{"compound": "amorphous Si3N4 with 4.3×10¹⁴ cm⁻² NH2 and 4.3×10¹⁴ cm⁻² NH", "system": "reaction Ru(tmm)(CO)3 → Ru(tmm)(CO)2* + CO (Ru(tmm)(CO)3 = tricarbonyl(trimethylenemethane)ruthenium) at a full inhibitor layer of butanoic acid (bound by nPrCOOH + NH2* → C4H7O2* + NH3; 4.3 per nm²), less one molecule per cell,, 10 Pa gas pressure, 1.16 nm² cell", "method": "transition-state theory on rev-vdW-DF2//r2SCAN+rVV10", "remark": "not checked against measurements; its edge-sharing tetrahedra may be unusually reactive; one patch of a glass that a learned potential made; the slab has a lower form; with estimated vibrations", "log10 of the net rate per site in s⁻¹, ignoring competing reactions (150 °C)": -21.5, "log10 of the net rate per site in s⁻¹, ignoring competing reactions (250 °C)": -17.4, "log10 of the net rate per site in s⁻¹, ignoring competing reactions (350 °C)": -14.6}
{"compound": "methyl-terminated amorphous SiO2 with residual OH (2.8 Si-CH3 and 1.4 OH per nm²), a model of SiOCH", "system": "reaction C3H9Si* + H2 → C3H10Si + H* at a full inhibitor layer of hexamethyldisilazane (bound by SiMe3(NHSiMe3) + H* → SiC3H9* + SiC3H11N; 0.7 per nm²), 10 Pa gas pressure, 1.45 nm² cell", "method": "transition-state theory on HSE06-D3(BJ)//r2SCAN+rVV10", "remark": "r2SCAN+rVV10 missed its lab check on layers' densities and losses; one patch of a glass that a learned potential made; the slab may have a lower form", "log10 of the net rate per site in s⁻¹, ignoring competing reactions (150 °C)": -28.3, "log10 of the net rate per site in s⁻¹, ignoring competing reactions (250 °C)": -22.3, "log10 of the net rate per site in s⁻¹, ignoring competing reactions (350 °C)": -18.3, "log10 of the net rate per site in s⁻¹, ignoring competing reactions (450 °C)": -15.4}
{"compound": "bare W(110)", "system": "reaction HfCp2Cl2 → Hf(C5H5)2Cl* + Cl* (HfCp2Cl2 = dichlorobis(cyclopentadienyl)hafnium) at a full inhibitor layer of acetic acid (bound by AcOH → C2H3O2* + ½ H2; 7.4 per nm²), 1.48 nm² cell, gas at 10 Pa", "method": "transition-state theory on rev-vdW-DF2//r2SCAN+rVV10", "remark": "not checked against measurements; from a constrained structure, not a true saddle; the final products' energy is unknown; with estimated vibrations", "log10 of the net rate per site in s⁻¹, ignoring competing reactions (150 °C)": -73.1, "log10 of the net rate per site in s⁻¹, ignoring competing reactions (250 °C)": -59.5, "log10 of the net rate per site in s⁻¹, ignoring competing reactions (350 °C)": -50.2}
{"compound": "clean Ru(0001) surface", "system": "reaction [C4H9S]* + MoCl5 → Cl* + [C4H9S]MoCl4 at a full inhibitor layer of butanethiol (bound by BuSH → C4H9S* + ½ H2; 5.7 per nm²), less one molecule per cell,, 10 Pa gas pressure, 1.57 nm² cell", "method": "transition-state theory on rev-vdW-DF2//r2SCAN+rVV10", "remark": "not checked against measurements; from a constrained structure, not a true saddle; the adsorbed precursor is ionized, so this holds only at about one per cell; the separated products may be too high; the top may be a constrained point on the way into the layer; with estimated vibrations", "log10 of the net rate per site in s⁻¹, ignoring competing reactions (250 °C)": -2.9, "log10 of the net rate per site in s⁻¹, ignoring competing reactions (400 °C)": 0.5, "log10 of the net rate per site in s⁻¹, ignoring competing reactions (550 °C)": 1.5}
{"compound": "a-Al2O3 (7.2 OH/nm²)", "system": "reaction O-[C3H9Si]* + MoO2Cl2 → O-MoOCl2(O[C3H9Si])* at a full inhibitor layer of (dimethylamino)trimethylsilane (bound by SiMe3(NMe2) + H* → SiC3H9* + C2H7N; 2.7 per nm²), less one molecule per cell,, 10 Pa gas pressure, 1.11 nm² cell", "method": "transition-state theory on r2SCAN+rVV10", "remark": "not checked against measurements; from a constrained structure, not a true saddle; one patch of a glass that a learned potential made; the product can fall back, so it assumes a further step that takes 1 s; the slab has a lower form; with estimated vibrations", "log10 of the net rate per site in s⁻¹, ignoring competing reactions (250 °C)": -3.3, "log10 of the net rate per site in s⁻¹, ignoring competing reactions (400 °C)": -3.4, "log10 of the net rate per site in s⁻¹, ignoring competing reactions (550 °C)": -5.2}
{"compound": "amorphous HfO2 with 6.7 OH per nm²", "system": "reaction [C4H9S]* + Hf(NMe2)4 → NMe2* + [C4H9S]Hf(NMe2)3 (Hf(NMe2)4 = tetrakis(dimethylamido)hafnium) at a full inhibitor layer of butanethiol (bound by BuSH + OH* → C4H9S* + H2O; 3.3 per nm²), 1.19 nm² cell, gas at 10 Pa", "method": "transition-state theory on rev-vdW-DF2//r2SCAN+rVV10", "remark": "not checked against measurements; from a constrained structure, not a true saddle; one patch of a glass that a learned potential made; with estimated vibrations", "log10 of the net rate per site in s⁻¹, ignoring competing reactions (150 °C)": -14.1, "log10 of the net rate per site in s⁻¹, ignoring competing reactions (250 °C)": -12.9, "log10 of the net rate per site in s⁻¹, ignoring competing reactions (350 °C)": -12.0}